{"formula": "MnNi5", "sg": "Cmmm", "xc": "PBEsol", "unit-cell parameter a [angstrom]": 3.484, "unit-cell parameter b [angstrom]": 10.47, "lattice constant c [angstrom]": 3.504, "crystal density [g/cm^3]": 9.050, "mean nearest-neighbor separation [angstrom]": 2.452, "shortest interatomic distance [angstrom]": 2.431}
{"formula": "Ti₃PtC₂", "sg": "P6₃/mmc, #194", "case": "neutral Pt monovacancy (V_Pt), supercell size: 48 atoms", "xc": "r2SCAN", "average outward breathing displacement of the defect's nearest neighbours [angstrom]": -0.004, "largest displacement of a host atom [angstrom]": 0.044}
{"formula": "CsAlSe₂ (100)", "sg": "C2/c, #15", "case": "10.6 Å slab", "xc": "PBEsol+D3", "computed band gap E_g [eV]": 2.48}
{"formula": "hR24-WB3", "sg": "R-3m", "case": "(10-10) surface, 7.5 Å film", "xc": "r2SCAN", "mean nearest-neighbor separation [angstrom]": 1.816, "film thickness t from the outermost nuclear positions [angstrom]": 6.101, "shortest interatomic distance [angstrom]": 1.593}
{"formula": "G-phase Ti₆Ni₇Al₁₆", "case": "neutral Ni monovacancy (V_Ni) (site 2 of 2), 29-atom supercell, elemental reference states", "xc": "LDA", "remark": "doubtful: it includes the strain energy of another functional's geometry", "formation enthalpy [eV]": 2.64}
{"formula": "Ca2NCl", "sg": "P63/mmc", "case": "(11-20) surface, 9.0 Å film", "xc": "r2SCAN", "surface formation energy [J m⁻²]": 1.04}
{"formula": "Al₂BP₃", "case": "(100) film, thickness ≈ 7 Å, indices referred to the ordered cell", "xc": "PBEsol", "computed band gap E_g [eV]": 0.80}
{"formula": "Ti₄TaN₄ (100)", "sg": "I4/m, #87", "case": "6.6 Å slab", "xc": "MACE-MPA-0 (machine-learned potential)", "surface formation energy [J m⁻²]": 2.04}
{"formula": "InP", "case": "Sc atom occupying an In lattice site (Sc_In), sublattice concentration 1/16", "xc": "r2SCAN", "unit-cell parameter a [angstrom]": 5.908, "doped-site bond distance d_avg, averaged over the 4 nearest neighbours [angstrom]": 2.560, "relative change in volume per atom [%]": 0.163}
{"formula": "Ba₃AlN₃", "sg": "P6₃/m, #176", "xc": "r2SCAN+D3(BJ)-ATM+SOC", "average volume per atom [Å^3/atom]": 22.7}
{"formula": "L10 CoPt", "sg": "P4/mmm, #123", "case": "Ta atom occupying a Co lattice site (Ta_Co), sublattice concentration 1/16", "xc": "optPBE-vdW", "density of states within about 0.4 eV of the Fermi energy [states/eV per atom]": 1.152, "electron spin polarization in an energy window around E_F [%]": -54.80, "total spin moment per cell [μ_B]": 31.55, "largest local magnetic moment (spin contribution) [μ_B]": 1.831}
{"formula": "ZrSSe", "sg": "Pm, #6", "case": "Nb atom occupying a Zr lattice site (Nb_Zr) (next to 4 S and 2 Se), sublattice concentration 1/8", "xc": "r2SCAN+D3(BJ)-ATM", "remark": "doubtful", "total spin moment per cell [μ_B]": 1, "largest local magnetic moment (spin contribution) [μ_B]": 0.572}
{"formula": "D019 Ni₃Sn (10-10)", "case": "9.1 Å slab", "xc": "HSE03", "work function φ [eV]": 4.42}
{"formula": "Ta₃ReS₆Se₂", "sg": "Cm, #8", "case": "Sb atom occupying a Se lattice site (Sb_Se), sublattice concentration 1/4", "xc": "r2SCAN+D3(BJ)-ATM", "substitution energy [eV]": 2.05}
{"formula": "Ta₄Ga₂N", "sg": "Pbam, #55", "xc": "HSEsol+SOC", "density of states within about 0.4 eV of the Fermi energy [states/eV per atom]": 0.283}
{"formula": "YbNi₂Si₂", "sg": "I4/mmm, #139", "case": "neutral Yb monovacancy (V_Yb), supercell size: 25 atoms", "xc": "r2SCAN", "remark": "doubtful: the average over energy may be far from the value at the Fermi level itself, and can even change the other way", "density of states within about 0.4 eV of the Fermi energy [states/eV per atom]": 2.060}
{"formula": "Tl2SeCl2Br4", "sg": "I4/m", "case": "(101) surface, 5.8 Å film", "xc": "EV93", "E_vac − E_VBM [eV]": 6.27}
{"formula": "Cd₄MnSe₄Te", "sg": "I-4, #82", "case": "I atom occupying a Te lattice site (I_Te), sublattice concentration 1/4", "xc": "PBEsol", "remark": "doubtful: the moment doesn't fit the electron count, so bands are partly filled on this k-mesh", "total spin moment per cell [μ_B]": 19.25, "largest local magnetic moment (spin contribution) [μ_B]": 4.123}
{"formula": "MgZn₂Al₂", "sg": "I4/mmm, #139", "xc": "LDA", "density of states within about 0.4 eV of the Fermi energy [states/eV per atom]": 0.319}
{"formula": "ordered AlP₀.₇₅As₀.₂₅", "sg": "I-42m, #121", "case": "Ti atom occupying an Al lattice site (Ti_Al), sublattice concentration 1/16", "xc": "DSH", "total spin moment per cell [μ_B]": 1, "largest local magnetic moment (spin contribution) [μ_B]": 0.867}
{"formula": "W₄Ta₃Mo₉", "sg": "Pm-3m, #221", "xc": "r2SCAN", "remark": "doubtful", "589 nm refractive index": 3.551}
{"formula": "high-pressure clinoenstatite (MgSiO₃)", "sg": "C2/c, #15", "case": "Fe atom occupying a Si lattice site (Fe_Si), 8.33% Fe substitution", "experiment": "undoped MgSiO3 (enstatite, Pbca): band gap 8.8 eV (300 K, normal-incidence specular reflectance)", "xc": "HSE06", "computed maximum gap around the Fermi energy [eV]": 2.364, "computed occupied-unoccupied gap [eV]": 2.364, "total spin moment per cell [μ_B]": 4, "largest local magnetic moment (spin contribution) [μ_B]": 3.199}
{"formula": "WN₂", "sg": "Fd-3m, #227", "case": "vanadium atom occupying a W lattice site, 12.5% V substitution", "xc": "HSE06", "computed maximum gap around the Fermi energy [eV]": 1.027, "computed occupied-unoccupied gap [eV]": 0.000, "largest local magnetic moment (spin contribution) [μ_B]": 0.136}
{"formula": "AuAl (001)", "sg": "P4/nmm, #129", "case": "15.8 Å slab", "xc": "PBEsol", "surface formation energy [J m⁻²]": 1.09}
{"formula": "ordered ZnTe₀.₃₇₅Se₀.₆₂₅", "sg": "Cm, #8", "xc": "sX-LDA", "computed band gap E_g [eV]": 1.79}
{"formula": "alpha′-Ag₃In", "sg": "Pm-3m, #221", "case": "Ni atom occupying an Ag lattice site (Ni_Ag), sublattice concentration 1/24", "xc": "PET-OMat-S (machine-learned potential)", "substitution energy [eV]": 0.34}
{"formula": "Gd₂BiO₂", "sg": "I4/mmm, #139", "case": "Ta atom occupying a Gd lattice site (Ta_Gd), 10% Ta substitution", "xc": "PBEsol", "density of states within about 0.4 eV of the Fermi energy [states/eV per atom]": 0.538, "electron spin polarization in an energy window around E_F [%]": -61.73, "total spin moment per cell [μ_B]": 62.41, "largest local magnetic moment (spin contribution) [μ_B]": 6.822}
{"formula": "InBi₂Te₄", "sg": "R-3m, #166", "case": "sheet, 2-layer slab", "xc": "vdW-DF-cx", "work function φ [eV]": 4.73}
{"formula": "TaMo₅Pt₁₀", "sg": "Immm, #71", "xc": "EAM (force field)", "arithmetic mean of the Voigt and Reuss shear moduli [GPa]": 31.24, "aggregate Young's modulus Y (VRH) [GPa]": 88.89, "highest phonon frequency at q = 0 for the cell used in the calculation [cm-1]": 191.8, "VRH Poisson's ratio": 0.423, "speed of sound (longitudinal, polycrystalline) [km s⁻¹]": 3.664, "transverse elastic wave velocity in the polycrystal [km s⁻¹]": 1.341}
{"formula": "Ag2CdSnS2Se2", "sg": "C2", "case": "neutral Ag vacancy, 32-atom cell", "xc": "r2SCAN", "average outward breathing displacement of the defect's nearest neighbours [angstrom]": -0.162, "largest displacement of a host atom [angstrom]": 0.213}
{"formula": "Rb₂LaNb₂O₇Cl", "sg": "P4/mmm, #123", "case": "N atom occupying an O lattice site (N_O) (6-fold site), 7.14% N substitution", "xc": "r2SCAN", "unit-cell parameter a [angstrom]": 3.886, "lattice constant c [angstrom]": 15.15, "doped-site bond distance d_avg, averaged over the 2 nearest neighbours [angstrom]": 2.331, "relative change in volume per atom [%]": 0.503}
{"formula": "NiCu4", "sg": "I4/m", "xc": "EAM (force field)", "average volume per atom [Å^3/atom]": 11.8}